DFT results

[DFT (PBEsol)] hcp Mg (P6_3/mmc), at p = 0.5 GPa (remark: doubtful): αc at room temperature = 25.89 ppm/K; vs lab value: Mg (hcp, P63/mmc) at ambient pressure: linear thermal expansion coefficient 27.1 10⁻⁶/K (along c, 288 to 308 K, direct dilatometry)
[DFT (PBEsol)] delafossite CuGaO2 (R-3m) (remark: doubtful): αc at room temperature = 2.144 ppm/K
[DFT (PBEsol)] wurtzite CdTe (remark: doubtful): αc at room temperature = 4.812 ppm/K; vs lab value: CdTe (F-43m): linear thermal expansion coefficient 5 10⁻⁶/K (298 K, approximate value)
[DFT (PBEsol)] 2H-CuInO2 (P63/mmc) (remark: doubtful): αc at room temperature = 2.173 ppm/K
[DFT (PBEsol)] delafossite CuAlO2 (R-3m) (remark: doubtful): αc at room temperature = 1.591 ppm/K; vs lab value: linear thermal expansion coefficient 4.1 10⁻⁶/K (delafossite, along c, 298 to 1273 K)